TiMn2 (P63/mmc), Cr substituting for Mn (site 2 of 2), 12.5% Cr | TPSS | density of states N(E) averaged over approximately EF ± 0.4 eV 1.231 states/eV per atom
ordered Hf0.5Ti0.5O2 (P2_1/m, #11), (010) surface, 3.8-Å-thick slab | r²SCAN | electron affinity χ 3.33 eV
ScSbSe2Te (R3m) | PBE+D3(BJ) | GH 27.31 GPa | VRH Young's modulus 67.70 GPa | c11 89.08 GPa | c12 24.20 GPa | c13 24.41 GPa
Co3Pt2Ni3 (P-4m2, #115), Cu at the Ni position (Cu_Ni) (next to 4 Co, 4 Ni and 4 Pt), biaxial ε∥ = +0.8% on (001), 16.7% Cu | PBE | density of states N(E) averaged over approximately EF ± 0.4 eV 1.155 states/eV per atom | spin polarization near EF -55.64 % | net magnetic moment of the simulation cell (spin only) 15.05 μB | largest local magnetic moment (spin contribution) 1.759 μB
Ti2SiGe (C2/m), (100) surface, 11.1 Å film | PBEsol | density of states N(E) averaged over approximately EF ± 0.2 eV 0.606 states/eV per atom
ordered Hf0.5Zr0.5N (P4/mmm, #123) | PBEsol | V/N 11.6 Å³/atom
4H-ZnS (P63mc) | LDA | calculated maximum gap around the Fermi energy 2.261 eV | calculated occupied-unoccupied gap 2.261 eV [observed: band gap = 3.85 eV (4H)]
MgZnCdO3 (Cm) | PBEsol | average electron effective mass 0.15 mₑ
2H-AlP, (11-20) surface, 9.7-Å-thick slab | HSE06@PBE | E_vac − E_VBM 6.27 eV
SiS2, In substituting for Si in a sheet, 1 in 8 | PBE+D3 | net magnetic moment of the simulation cell (spin only) 1 μB | largest local magnetic moment (spin contribution) 0.159 μB
ZnAl2Se2Te2 (C2, #5) | MACE-MPA-0 (machine-learned potential) | GH 20.80 GPa | VRH Young's modulus 52.70 GPa
β1-Cu3Al (Fm-3m, #225) | EAM (force field) | V/N 13.2 Å³/atom
FeNi2 (I4/mmm, #139), (001) surface, 5.3-Å-thick slab | PBE | workfunction 4.62 eV
Lu2Pd2In (P4/mbm, #127), (100) surface, 3.8-Å-thick slab | PBEsol | calculated E_gap 0.00 eV
ordered Ge1.5Si1.5N4 (Cc, #9) | SevenNet-0+D3(BJ) (machine-learned potential) | GH 97.75 GPa | VRH Young's modulus 249.8 GPa
r-BN (R3m, #160), free-standing 2D crystal, 1-layer | rev-vdW-DF2 | average electron effective mass 0.95 mₑ
CrCl3 (P3_212, #153), free-standing 2D crystal, 1-layer | rev-vdW-DF2 | electron affinity χ 4.99 eV
CsSc3Au2Te6 (C2/m, #12), (110) surface, 4.0-Å-thick slab | LDA | E_vac − E_VBM 5.15 eV
HfZr3N4 (Pm-3m) | r²SCAN | density 8.848 g cm⁻³ | mean nearest-neighbour (NN) spacing 2.284 Å | unit-cell parameter a 4.569 Å | mean Hf–neighbor distance (6 nearest neighbors) 2.284 Å | mean Zr–neighbor distance (6 nearest neighbors) 2.284 Å
CoNiGeSi (Pmn2_1, #31), (010) surface, 5.3-Å-thick slab | PW91 | calculated E_gap 0.00 eV
Sc5InN6 (C2/m, #12), Si at the N position (Si_N) (next to 1 In and 5 Sc), 1 out of 12 | PBEsol | unit-cell parameter a 16.99 Å | cell length b 3.245 Å | lattice parameter c 5.579 Å | average distance from the impurity site to the 6 nearest atoms 2.458 Å | volumetric strain based on volume per atom 6.020 %
HfMoSi (Pnma, #62), (010) surface, 3.5-Å-thick slab | PBE (remark: doubtful: it includes the strain energy of another functional's geometry) | surface energy per unit area 2.40 J/m^2
WMo2S2Se4, neutral Mo vacancy (V_Mo) (next to 4 S and 2 Se) in a sheet, 27-atom simulation cell | LDA (remark: doubtful) | workfunction 5.40 eV
In4GaAs4Sb (R3m, #160), (11-20) surface, 8.6-Å-thick slab | LAK | electron affinity χ 3.76 eV